Calculated properties

Al2PAs (P3m1) was studied in HSE06 hybrid DFT, where its calculated E_gap equals 2.42 eV.
Within LAK, Na2TaNbO6 (R3) is found to have a calculated E_gap of 3.24 eV.
Neutral Pt on the Si site in diplatinum silicide (I4/mmm) (supercell of 24 atoms, under silicon-rich conditions) was studied in DFT (PBEsol), where its defect formation enthalpy ΔHf equals 5.00 eV.
A neutral Ge-on-Sn antisite in SnGeO2 (P4/nmm) (under -0.75% of biaxial strain in the (001) plane, 32-atom cell, from the pure elements) was studied in r2SCAN+rVV10 (remark: doubtful: it includes the strain energy of another functional's geometry), where its defect formation enthalpy ΔHf equals 0.68 eV.